{"compound": "amorphous SiO2 with 4.1 OH per nm²", "system": "reaction [C5H13O2Si]* + Ru(dmbd)(CO)3 → [C5H13O2Si]Ru(dmbd)(CO)2* + CO (Ru(dmbd)(CO)3 = tricarbonyl(2,3-dimethylbutadiene)ruthenium) at a full inhibitor layer of trimethoxy(propyl)silane (bound by Si(nPr)(OMe)3 + H* → SiC5H13O2* + CH4O; 2.8 per nm²), 1.45 nm² cell", "method": "r²SCAN+rVV10", "remark": "one patch of a glass that a learned potential made; the slab has a lower form", "Bader partial charge on the reacting O atom in the transition-state structure [e]": -1.41, "Bader partial charge on the reacting Ru atom in the transition-state structure [e]": 0.85, "Bader partial charge on the reacting C atom in the transition-state structure [e]": 1.14}